Compound & Symmetry & System & Theory & Remark & Result \\
\hline
amorphous oxide of Ga and Zn in the atomic ratio 1:5 & - & O atom (bonded to 4 Zn; 3.74 Å from the defect) at an O vacancy (charge +2; the missing O was bonded to 4 Zn; nearest metals Zn at 1.6 Å, Zn at 1.9 Å, Zn at 2.2 Å, Zn at 2.5 Å and Zn at 3.1 Å) & HSE06 on r2SCAN geometries & such values missed their lab check; a learned potential made the glass; includes a lasting rearrangement of the glass; the sign means little, as η is near 1 & electric quadrupole coupling constant C_Q of the O-17 nucleus 1.47 MHz \\
amorphous In-Ga-Zn oxide (In:Ga:Zn = 2:1:3) & - & In atom (with a share of the trapped electrons; neighbours O at 2.08, 2.12 and 2.31 Å; nearest metal Zn at 2.61 Å; 1.79 Å from the defect) at an O vacancy holding one H (charge -1; as H on metal; the missing O was bonded to 2 In and 2 Zn; nearest metals Zn at 1.7 Å, In at 1.8 Å, Zn at 2.0 Å, In at 2.4 Å and In at 3.5 Å) & LAK on r2SCAN geometries & such values missed their lab check, which had only other elements; a learned potential made the glass; it may ionize in a larger cell; metals trap two of the electrons, and in HSE06 such forms are almost never as stable as charge +1 & QCC C_Q for In-115 -452 MHz; EFG tensor asymmetry 0.58 \\
Cu & Fm-3m & cleavage through a sheet of interstitial N in the (100) plane, 3.92 N per nm² or 1 per 4 primitive cells of the plane, neutral cell, cut between atomic planes 1.79 Å apart, with N on the relaxed surface after cleaving & r2SCAN & - & partial charge on nitrogen from Bader analysis -1.13 e; minimum N-Cu distance 1.886 Å; N height above the topmost host atom 0.43 Å \\
cristobalite-like GeSe$_{2}$ & I$\bar{4}$2d, no. 122 & Mo$_{i}$ center & r2SCAN+rVV10 & the spin is unsure; a lower state may be missing & number of unpaired electrons in the +3 charge state 3; number of unpaired electrons in the +2 charge state 2; number of unpaired electrons in the +1 charge state 1; number of unpaired electrons in the 0 charge state 0.0; Mo local moment for q = +3 (PAW sphere) 2.45 Bohr magnetons; Mo local moment for q = +2 (PAW sphere) 1.78 Bohr magnetons \\
amorphous oxide of Ga and Zn in the atomic ratio 2:1 & - & O atom (bonded to 2 Ga and 1 Zn at 1.82 to 1.98 Å) (the lower in coupling of 2 such), sample 3, generated by quenching, no defect introduced & HSE06 on r2SCAN geometries & such values missed their lab check; a learned potential made the glass; the sign means little, as η is near 1 & electric quadrupole coupling constant C_Q of the O-17 nucleus -4.30 MHz \\
CdSe & F$\bar{4}$3m, no. 216 & under uniaxial tension along [111], all other stress components relaxed & r2SCAN & - & length of the most stretched Cd–Se bond at 0% tensile strain 2.654 Å; length of the most stretched Cd–Se bond at 1% tensile strain 2.662 Å; length of the most stretched Cd–Se bond at 2.5% tensile strain 2.674 Å; length of the most stretched Cd–Se bond at 5% tensile strain 2.699 Å; length of the most stretched Cd–Se bond at 7.5% tensile strain 2.732 Å; length of the most stretched Cd–Se bond at 10% tensile strain 2.774 Å \\
elementary step CH$_{3}$CH$_{2}$I* → CH$_{3}$CHI* + H* on Ir(111) precovered with 1.9 cyclopentadienyl groups per nm² & - & periodic surface cell of 1.61 square nanometres & RPBE//rev-vdW-DF2 & the layer has a lower arrangement that the search missed; the clean surface's cell may differ in width; further bonds break past the saddle & ΔE$_{TS}$ relative to the clean surface (gas-phase reference for both) 0.68 eV \\
a Ga vacancy near the interface of Al2O3 on Ga-terminated GaAs(001) & - & 3.2 Å into the GaAs from interface 1, the upper cation-terminated (001) face of GaAs against Al2O3, at a site bonded to 4 As & HSE06 & one site in one model & total spin moment in charge state 0 1 Bohr magnetons; shortest As–As internuclear distance across the vacancy with defect charge q = 0 2.53 Å; maximum on-site spin moment from Hirshfeld partitioning, on As, charge state 0 0.26 Bohr magnetons \\
interstitially incorporated Mo in amorphous Y$_{2}$O$_{3}$ & - & lowest-energy site per supercell, averaged over supercells & PBEsol on r2SCAN geometries & not checked against measurements; a learned potential made the glass; this method may prefer other sites; an electronic state is unsure & ε(2+/+) − E$_{v}$ 2.77 eV \\
an intermediate of the gas-phase ligand exchange Ir(EtCp)(CO)2 + AlCl3 → IrCl(CO)2 + Al(EtCp)Cl2 & - & singlet, with both the old and the new bonds & ωB97X-D3(BJ) & - & d(Ir–C) for the bond broken by the reaction 2.39 Å; Mayer bond order (MBO) of the Ir–C bond cleaved during the reaction 0.74; d(Al–Cl) for the bond broken by the reaction 2.23 Å; Mayer bond order (MBO) of the Al–Cl bond cleaved during the reaction 0.76; r(Ir–Cl) for the bond made in the reaction 2.41 Å; MBO(Ir–Cl) for the bond formed during the reaction 0.42 \\
Al(CH$_{3}$CH(CH$_{2}$)CH$_{3}$)2(CH$_{2}$CHCH$_{2}$)* → Al(CH$_{3}$CH(CH$_{2}$)CH$_{3}$)(CH$_{2}$CHCH$_{2}$)* + CH$_{3}$CH(CH$_{2}$)CH$_{3}$* on the Al-terminated NiAl(100) surface & - & - & RPBE//rev-vdW-DF2 & this method puts whole depositions too far uphill & reaction energy E$_{rxn}$, non-interacting separate adsorbates -0.96 eV \\
unsupported 6-cation-layer slab model of the rutile (P42/mnm) GeO$_{2}$ (110) surface & - & 2×1 in-plane supercell, bare slab, 2 La replacing Ge plus 1 O vacancy in a 36 Å² cell, dopants in the film's middle layers & r2SCAN+rVV10 & not checked against measurements & average ECN of La 6.35; ⟨d$_{bond}$⟩ of La 2.462 Å; average Bader charge of La 2.23 e; shortest La–La distance 3.70 Å; distance from the O vacancy to the nearest La atom 2.86 Å; mean Δ(bond vector) far from dopants 0.02 Å \\
a-In–Ga–Zn–O with cation ratio In:Ga:Zn = 5:1:3 & - & H atom (neighbours Zn at 1.62 Å (which has 3 O), Zn at 1.72 Å (3 O); nearest O at 2.51 and 2.53 Å) at an O vacancy holding one H (charge -1; as H on metal; the missing O was bonded to 2 In and 2 Zn; nearest metals In at 1.7 Å, In at 2.0 Å, Zn at 2.3 Å, Zn at 2.9 Å and Ga at 3.6 Å) & r2SCAN & such values missed their lab check, which had only other elements; a learned potential made the glass; it may ionize in a larger cell; metals trap two of the electrons, and in HSE06 such forms are almost never as stable as charge +1 & ²H C_Q 0.057 MHz; EFG tensor asymmetry 0.52 \\
the reaction RhCl3* → RhCl2* + Cl* on Rh(111) precovered with 9.9 O per nm² & - & 1.01 nm² cell & harmonic transition-state theory on optB88-vdW//rev-vdW-DF2 & the same calculation in rev-vdW-DF2 missed its lab check on clean surfaces' barriers; the layer rearranges into a higher form than its reference, and a lower one may exist; the search may have missed a lower arrangement of the layer & decadic logarithm of the forward rate coefficient in s⁻¹ at 200 °C 6.0; decadic logarithm of the forward rate coefficient in s⁻¹ at 300 °C 7.2; decadic logarithm of the forward rate coefficient in s⁻¹ at 400 °C 8.1; log10(k$_{rev}$/s⁻¹) at 300 °C, per site at unit coverages 10.3; log10 γ (reaction probability per gas-phase collision with the surface, no blocking by the layer, 300 °C) 0.0 \\
an O vacancy near the interface of orthorhombic Hf0.5Zr0.5O2(100) on amorphous SiO2 & - & 0.3 Å into the orthorhombic Hf0.5Zr0.5O2 from interface 2, total charge 0, reaction: the O vacancy + H2 → 2 H on its cations & r2SCAN & one path at one site in one model; may include a change elsewhere in the stack; not checked against measurements & forward energy barrier 0.91 eV; reverse reaction barrier 1.39 eV; total-energy change from initial to final state -0.48 eV \\
4H-SiC & P63mc & vacancy of Si next to interstitial H, on the hexagonal site of Si, net spin 1 μB at charge 0 and 2 μB at charge -1 & HSE06 & may be a broken-symmetry spin state; the spin is unsure & ε(0/-) − E$_{v}$ 1.45 eV; E$_{c}$ − ε(0/-) 1.69 eV \\
polar orthorhombic HfO$_{2}$ & Pca2$_{1}$, no. 29 & (H$_{i}$–H$_{i}$) defect complex, charge -2, C1 symmetry, local vibrational mode: the 3rd highest of 6 & r2SCAN & - & harmonic wavenumber 1400 cm-1; harmonic wavenumber for a supercell of 96 lattice sites with single-k-point sampling 1398 cm-1; harmonic wavenumber with deuterium substituted for both of the defect's hydrogen atoms 1008 cm-1 \\
the aqueous cleavage of the Si-O bond of SiH2(GeH3)-OH (a cluster model of SiGe) by water & - & 3 further explicit waters, in pure water, associative path & PBE0-D3(BJ)/SMD//B3LYP-D4 & this method missed its lab check; the change with temperature is unreliable & base-10 logarithm of the per-bond Eyring rate (s⁻¹) in neat water at 80 °C -1.4; base-10 logarithm of the per-bond Eyring rate (s⁻¹) in neat water at 160 °C -0.3 \\
gas-phase reaction CH3CH2N(CH3)CH3 → HN(CH3)2 + C2H4 & - & - & RPBE//PBE0-D3(BJ) & the same calculation in ωB97M-V missed its lab check on main-group barriers & one-step enthalpy of activation, 298 K 247.8 kJ mol⁻¹ \\
an extra Si atom in amorphous Ni50Zr50 & - & relaxed from the largest voids, mean over sites & RPBE on r2SCAN geometries & the same calculation in r2SCAN missed its lab check; a learned potential made the glass; single hops understate the barrier to diffusion & single-hop diffusion barrier, easiest hop 0.73 eV \\
wurtzite ZnO & - & (Cu$_{Zn}$–Li$_{Zn}$) defect complex, charge -1, spin 1/2, about Cs symmetry, nucleus: Zn with 4 O at 1.94 to 1.99 Å, 3.13 Å from the atom with the most spin, mean of 2 alike & r2SCAN on HSE06 geometries & the isotropic part lacks core polarization & isotropic hyperfine coupling constant of ⁶⁷Zn -4.74 MHz; b(⁶⁷Zn) (hyperfine convention A∥ = a + 2b) -0.61 MHz \\
a-In–Ga–Zn–O with cation ratio In:Ga:Zn = 1:2:1 & - & Ga atom (bonded to 4 O; 3.66 Å from the defect) at an O vacancy holding one H (charge +1; as H on metal; the missing O was bonded to 2 Ga and 1 Zn; nearest metals Ga at 1.6 Å, Zn at 2.6 Å, Ga at 2.7 Å, Ga at 2.9 Å and Ga at 3.1 Å) & r2SCAN & such values missed their lab check; a learned potential made the glass & quadrupole interaction constant C_Q of the ⁷¹Ga nucleus -21.0 MHz; EFG tensor asymmetry 0.71 \\
hydrogen-containing amorphous carbon (36 at.% H, cell formula C$_{96}$H$_{54}$) & - & reaction C-C + HBr → C-Br + H-C of one molecule with one C-C bond, at one 1.58 Å bond picked as typical, with the attacked C bonded to 2 H and 2 C, and the leaving C to 1 H and 3 C at angles of 101°, 106° and 113° to the bond & rev-vdW-DF2 on r2SCAN+rVV10 geometries & barely checked against measurements; the glass is a bond-switching model; probably about 0.2 eV too low, to judge by coupled cluster on molecules; the highest of 2 saddles & saddle-point energy (isolated molecule + pristine glass taken as zero) 2.41 eV; barrier height from the molecule's lowest-energy configuration adjacent to the bond 1.59 eV \\
otherwise H-covered Si(110) & - & band of the symmetric Si-H stretch of SiH3 bonded to Si (one mode per cell) at the reacting site after the step Si2H6(g) → SiH3* + SiH3* (at two bonded surface atoms (bare Si and bare Ge)), 1.3 nm² cell & PBEsol & the product may have lower forms & harmonic wavenumber 2117 cm-1 \\